Calculated properties

We ran GFN1-xTB (tight binding) on h-BN in P6₃/mmc (+1% uniaxial strain along [11-20]) and found that its energy relative to the unstrained cell is 2.176 meV/atom and its uniaxial stress, positive in tension is 7.567 GPa.
When Ta3Ru5B2 in P4/mbm (-1.2% uniaxial strain along [110]) is calculated with PET-MAD-S 1.6 (machine-learned potential), the energy relative to the unstrained cell is 2.317 meV/atom and the uniaxial stress, positive in tension is -4.606 GPa.